LiRhCuBi (space group No. 216); PBEsol; DOS near E_F (about ±0.2 eV) 0.589 states/eV per atom; average v_F 5.292 10⁵ m/s
CuAlTi2O6 (space group R3), -1% uniaxial strain along [1-100]; MACE-MPA-0+D3(BJ) (machine-learned potential) (remark: without LO-TO splitting); highest-frequency Γ mode without LO–TO splitting 699 1/cm
Eu3Pd4Ag2Sb5 (space group No. 59); PBE+U; net spin moment 1.53 μB per atom
Mg5Co9P7 (space group No. 174), -1% uniaxial strain along [0001]; PBE; volume 12.7 A^3/atom